| Formula | Symmetry | System | Theory | Remark | Result | expt. |
|---|---|---|---|---|---|---|
| NaCl-type ScAs | - | (001) slab, 10.8 Å thick film | PBEsol | - | surface energy 0.79 J/m2 | - |
| V₈Mo | I4/mmm | (100) slab, 4.5 Å thick film | r2SCAN | - | mean distance to the nearest neighbour 2.475 Å; distance between the film's outermost nuclei 2.607 Å; shortest distance between two atoms 2.469 Å | - |
| LaAu₂Ge₂ | Fmmm | - | MACE-MPA-0 (machine-learned potential) | - | volume 21.4 Å³/atom | - |
| LaNiGa | P6₃/mmc | neutral Ni-site vacancy, 24-atom supercell, elemental reference states | WC | doubtful: it includes the strain energy of another functional's geometry | defect formation energy 1.18 eV | - |
| MgZn7S4Se4 | Cm | - | HSE03 | - | theoretical widest gap near the Fermi level 2.556 eV; theoretical gap between filled and empty levels 2.556 eV | - |
| Fe3Si | P63/mmc | (0001) surface, 4.1 Å film | HSEsol | doubtful: it includes the strain energy of another functional's geometry | surface energy 1.92 J/m2 | - |
| SrBiF₅ | C2/c | (110) slab, 8.4 Å thick film | WC | doubtful: it includes the strain energy of another functional's geometry | surface energy 0.48 J/m2 | - |
| PdSeS | P3m1 | - | r²SCAN+D3(BJ) | - | density of states within about 0.4 eV of the Fermi level 0.329 states/eV per atom | - |
| HfTi2VO8 | Cm | N substituting for O (site 2 of 8), 1 in 32 | r2SCAN | - | substitution energy 4.33 eV | - |
| InGaN₂ | - | film, in (100) orientation,, ~8 Å thick ({11-20} of the parent hexagonal lattice), outermost In replaced by Sc | PBEsol | - | mean distance to the nearest neighbour 1.959 Å; height between the outermost atoms 6.763 Å; distance from a replaced site to the nearest atom of the rest of the film 1.995 Å | - |
| MgIn2Bi | P4/mmm | neutral C interstitial, 32-atom cell, from the pure elements | PBEsol | doubtful | defect formation energy 3.47 eV | - |
| 4H hexagonal Ag | - | (101̄1) slab, 4.2 Å thick film | r2SCAN | - | work function 4.50 eV | Ag (Fm-3m): work function 4.3 eV (bulk) |
| GaAlSe₂ | - | Bi on the Se site (next to 3 Ga) in a sheet, Bi doping level: 5.56% | PBEsol | doubtful | work function 5.00 eV | - |
| KV₅S₈ | C2/m | neutral vanadium-site vacancy (site 1 of 3), 28-atom supercell, elemental reference states | PET-OMat-S (machine-learned potential) | - | defect formation energy 2.55 eV | - |
| BaPd₂Ga | P6₃/mmc | (112̄0) slab, 8.8 Å thick film | r²SCAN+SOC | doubtful: it includes the strain energy of another functional's geometry | surface energy 0.85 J/m2 | - |
| SrMgPd₅P₂ | P4/mmm | As on the P site, 1-in-8 replacement | r2SCAN | - | density of states within about 0.4 eV of the Fermi level 0.323 states/eV per atom | - |
| Mg₂Zn₃S₄Se | Imm2 | - | r²SCAN+D4 | - | theoretical widest gap near the Fermi level 2.836 eV; theoretical gap between filled and empty levels 2.836 eV | - |
| V₂CAs₂ | R3̄m | two-dimensional crystal, layer count 2 | PBEsol+DMFT | - | theoretical band gap 0.00 eV | - |
| Ta₂Pd₉Au | P4/mmm | neutral Au-on-Ta antisite, 24-atom supercell, elemental reference states | PBEsol | doubtful | defect formation energy 2.08 eV | - |
| rock-salt TiC | Fm3̄m | - | HISS | - | density of states within about 0.4 eV of the Fermi level 0.085 states/eV per atom | - |
| CrMnAl | I4mm | - | MACE-MPA-0 (machine-learned potential) | - | energy of formation -0.24 eV/atom | - |
| In2SeS | Imm2 | sheet, 2 layers | rVV10 | - | cleavage energy 0.32 J/m2 | - |
| LaNi₃Cu₂ | P6/mmm | neutral La interstitial, 36-atom supercell, elemental reference states | HSE06 | doubtful: it includes the strain energy of another functional's geometry | defect formation energy 0.19 eV | - |
| Ti₃NbC₂N₂ | R3m | (112̄0) slab, 6.1 Å thick film | HSE06 | - | density of states within about 0.2 eV of the Fermi level 0.342 states/eV per atom | - |
| Cs₂In₂As₂O | C2/m | - | MACE-MPA-0 (machine-learned potential) | - | bulk modulus 24 GPa | - |
| Mg₅Zn₂In | Fmmm | Cd on the In site, 1-in-4 replacement | r2SCAN | - | density of states within about 0.4 eV of the Fermi level 0.343 states/eV per atom | - |
| Ca₂LaSe₃ | P3̄m1 | S on the Se site (next to 3 Ca and 3 La), 1-in-12 replacement | mBEEF | doubtful: it includes the strain energy of another functional's geometry | substitution energy -0.36 eV | - |
| La₂MoO₆ | P2₁/c | Nb on the Mo site, 1-in-4 replacement | HSE06 | - | substitution energy -0.30 eV | - |
| Mo₂V₂STe₇ | P3m1 | Cr on the vanadium site (6-fold site), 1-in-6 replacement | rVV10 | - | density of states within about 0.4 eV of the Fermi level 0.475 states/eV per atom; spin polarisation near the Fermi level -9.87 %; net spin moment of the cell 4.972 μB; largest spin moment on one atom 2.068 μB | - |
| In₂Al₃P₃As₂ | Imm2 | - | PBEsol | - | lowest optical phonon at the zone centre (negative if imaginary) 48.55 cm⁻¹ | - |
| Pt2SSe3 | - | sheet | r2SCAN | - | lattice constant a 6.337 Å; lattice constant b 7.314 Å; height between the outermost atoms 2.709 Å | - |
| HfTe₂ | R3̄m | two-dimensional crystal, layer count 3 | LDA | doubtful | work function 5.01 eV | - |